DFT results

compound	system	functional	remark	removal energy at the easiest site found, with any ligands taken from the surface [eV]
pristine Ir(111) surface	removal of one surface atom as Ir(g), lateral cell area of 0.76 nm²	rev-vdW-DF2//r2SCAN+rVV10	not checked against measurements; an upper bound	9.35
β-Si3N4(0001) (6.0 NH2/nm², 6.0 NH/nm²) after Br substitution of 6.0 NH2/nm²	removal of one surface atom as SiBr4(g), lateral cell area of 1.50 nm²	rev-vdW-DF2//r2SCAN+rVV10	not checked against measurements; an upper bound	7.60
HBr/Ge(100) at a coverage of 1.6 HBr per nm², starting from the clean p(2×2) buckled-dimer surface	removal of one surface atom as GeBr(g), lateral cell area of 1.28 nm²	RPBE//r2SCAN+rVV10	not checked against measurements; an upper bound	3.34
clean p(2×2)-reconstructed Si(100) surface with asymmetric (buckled) dimers after uptake of 6.8 Cl atoms/nm²	removal of one surface atom as SiCl(g), lateral cell area of 1.18 nm²	RPBE//r2SCAN+rVV10	not checked against measurements; an upper bound	5.04
molybdenum (110) surface with a half-monolayer (2×1) oxygen overlayer in threefold hollow sites, after adsorption of 3.6 chlorine atoms per square nanometer	removal of one surface atom as Mo(g), lateral cell area of 1.12 nm²	RPBE//r2SCAN+rVV10	not checked against measurements; a rebuilt layer, which a real surface needn't reach; an upper bound	6.14
reorganized amorphous SiO2 surface with F after removal of 2.1 O/nm² and addition of 2 F in place of each	removal of one surface atom as SiF4(g), lateral cell area of 1.45 nm²	RPBE//r2SCAN+rVV10	not checked against measurements; an upper bound; one patch of a glass that a learned potential made	3.04
rearranged form of fluorinated rutile TiO2(110), with terminal F and bridging F, after replacing 1.7 O per nm² by 2 F each	removal of one surface atom as TiF4(g), lateral cell area of 1.15 nm²	r2SCAN+rVV10	not checked against measurements; a rebuilt layer, which a real surface needn't reach; an upper bound; sensitive to the slab's thickness	2.72
initially bare MgO(100), after adsorbing 8.5 HCl per nm²	removal of one surface atom as MgCl2(g), 1.41 nm² cell	RPBE//r2SCAN+rVV10	not checked against measurements; a rebuilt layer, which a real surface needn't reach; an upper bound	3.06